Simulation summary

compound & symmetry & method & nearest-neighbour bond length d(Se–O) [Å] & nearest-neighbour bond length d(Ti–O) [Å] \\
\hline
TiSe$_2$O$_5$ & C2/c & r2SCAN+U+rVV10 & 1.70 & 1.86 \\